First-principles data

## α-Ga2O3 in R-3c
DFT-r2SCAN results
total energy with respect to the C2/m structure: 17.78 meV per atom